Calculated properties

Task: estimate the r²SCAN result for Tl2LiMnH6 (space group P-3m1, #164).
Answer: shear modulus (Hill average) 7.79 GPa, Young's modulus (Hill average) 20.71 GPa, elastic constant C11 30.07 GPa, elastic constant C12 15.07 GPa, elastic constant C13 8.09 GPa and elastic constant C33 64.29 GPa

Q: What does Stillinger-Weber (force field) give for Zn7HgSe2Te4S2 (space group P1)?
A: The shear modulus (Hill average) is 29.86 GPa, the Young's modulus (Hill average) is 79.17 GPa, the highest zone-centre vibration of the computed cell is 409.3 cm⁻¹, the energy of mixing from Zn4SeTe2S and Hg4SeTe2S in the Cm structure is -1.120 meV/atom, the Poisson's ratio (Hill average) is 0.326 and the longitudinal speed of sound in a polycrystal is 4.514 km/s.

Q: What does r²SCAN give for Zn2Mg2S3Se (space group Pmm2, #25)?
A: The shear modulus (Hill average) is 25.53 GPa, the Young's modulus (Hill average) is 67.78 GPa, the Poisson's ratio (Hill average) is 0.327, the longitudinal speed of sound in a polycrystal is 5.432 km/s, the transverse speed of sound in a polycrystal is 2.753 km/s and the elastic Debye temperature is 328.6 K.

Q: What does PET-OMat-S (machine-learned potential) give for RhSn4 (space group P4/nbm, #125)?
A: The shear modulus (Hill average) is 25.62 GPa, the Young's modulus (Hill average) is 66.38 GPa, the elastic constant C11 is 94.77 GPa, the elastic constant C12 is 40.05 GPa, the elastic constant C13 is 35.59 GPa and the elastic constant C33 is 77.52 GPa.

Task: estimate the GGA-PBEsol result for YHfCoAs2 (space group P63mc, #186).
Answer: shear modulus (Hill average) 74.28 GPa, Young's modulus (Hill average) 185.7 GPa, elastic constant C11 237.0 GPa, elastic constant C12 103.7 GPa, elastic constant C13 68.98 GPa and elastic constant C33 177.9 GPa

Q: What does SevenNet-0 (machine-learned potential) give for MoMn2Ga (space group P4/mmm)?
A: The shear modulus (Hill average) is 48.69 GPa, the Young's modulus (Hill average) is 130.2 GPa, the elastic constant C11 is 158.9 GPa, the elastic constant C12 is 106.9 GPa, the elastic constant C13 is 110.1 GPa and the elastic constant C33 is 257.7 GPa.

Q: What does MACE-MPA-0 (machine-learned potential) give for MgGaAs (space group C2, #5) (remark: doubtful)?
A: The shear modulus (Hill average) is 17.03 GPa, the Young's modulus (Hill average) is 46.10 GPa, the Poisson's ratio (Hill average) is 0.354, the longitudinal speed of sound in a polycrystal is 4.334 km/s, the transverse speed of sound in a polycrystal is 2.061 km/s and the elastic Debye temperature is 241.6 K.

Q: What does PET-OMAD-S (machine-learned potential) give for Ca2Pt2In3Sn (space group Cm, #8)?
A: The shear modulus (Hill average) is 34.06 GPa, the Young's modulus (Hill average) is 88.41 GPa and the Poisson's ratio (Hill average) is 0.298.